Simulation summary

| compound | symmetry | system | theory | remark | result |
|---|---|---|---|---|---|
| NiSc2S4 | C2/m, #12 | - | PBEsol+DMFT | not the ground state | largest paramagnetic-state d-shell local moment at long times 1.817 μB; maximum short-time (τ = 0) d-shell moment 1.875 μB |
| TiGe3C4 | R3m | - | PBEsol+DMFT | - | largest paramagnetic-state d-shell local moment at long times 0.000 μB; maximum short-time (τ = 0) d-shell moment 1.454 μB |
| VMn3In2C2 | P3m1, #156 | - | PBEsol+DMFT | - | largest paramagnetic-state d-shell local moment at long times 2.018 μB; maximum short-time (τ = 0) d-shell moment 2.665 μB |
| SrNi2Si2N | I4/mmm, #139 | uniaxial [100] strain of +3% | PBEsol+DMFT | - | largest paramagnetic-state d-shell local moment at long times 0.055 μB; maximum short-time (τ = 0) d-shell moment 0.974 μB; m*/m_band 1.172 |
| BaTiN2 | P4/nmm | on the lattice of BaHfN2 | PBEsol+DMFT | - | largest paramagnetic-state d-shell local moment at long times 0.000 μB; maximum short-time (τ = 0) d-shell moment 1.381 μB |
| Fe2BiSbO8 | Immm, #71 | +2.4% axial strain along [100] at fixed cross-section | PBEsol+DMFT | - | largest paramagnetic-state d-shell local moment at long times 4.712 μB; maximum short-time (τ = 0) d-shell moment 4.740 μB |
| Hf3NbCN3 | Pm-3m, #221 | - | PBEsol+DMFT | - | largest paramagnetic-state d-shell local moment at long times 0.139 μB; maximum short-time (τ = 0) d-shell moment 1.614 μB; m*/m_band 1.085 |
| BaCaMo4O8 | Amm2, #38 | +3.6% axial strain along [001] at fixed cross-section | PBEsol+DMFT | - | largest paramagnetic-state d-shell local moment at long times 0.815 μB; maximum short-time (τ = 0) d-shell moment 1.748 μB; m*/m_band 3.115 |
| TiOsAl2 | F-43m, #216 | - | PBEsol+DMFT | - | largest paramagnetic-state d-shell local moment at long times 0.000 μB; maximum short-time (τ = 0) d-shell moment 1.600 μB |
| L12 trinickel silicide | - | +6.75% shear deformation between [110] and [001] | PBEsol+DMFT | - | largest paramagnetic-state d-shell local moment at long times 0.079 μB; maximum short-time (τ = 0) d-shell moment 1.002 μB; m*/m_band 1.475 |
| A15 Mo3Al | - | - | PBEsol+DMFT | - | largest paramagnetic-state d-shell local moment at long times 0.049 μB; maximum short-time (τ = 0) d-shell moment 1.755 μB; m*/m_band 1.103 |
| CoCu2 | P-3m1 | - | PBEsol+DMFT | - | largest paramagnetic-state d-shell local moment at long times 0.968 μB; maximum short-time (τ = 0) d-shell moment 1.646 μB; m*/m_band 2.704 |
| Ti6Sn2O | Fm-3m, #225 | - | PBEsol+DMFT | - | largest paramagnetic-state d-shell local moment at long times 0.337 μB; maximum short-time (τ = 0) d-shell moment 1.682 μB; m*/m_band 1.414 |
| NiTe2 | Pnnm | - | PBEsol+DMFT | - | largest paramagnetic-state d-shell local moment at long times 0.121 μB; maximum short-time (τ = 0) d-shell moment 1.010 μB; m*/m_band 1.253 |
| MoP2 | P-6m2 | - | PBEsol+DMFT | - | largest paramagnetic-state d-shell local moment at long times 0.000 μB; maximum short-time (τ = 0) d-shell moment 1.723 μB |
| Co2AlSi2 | P-3m1 | - | PBEsol+DMFT | - | largest paramagnetic-state d-shell local moment at long times 0.000 μB; maximum short-time (τ = 0) d-shell moment 1.284 μB; m*/m_band 1.184 |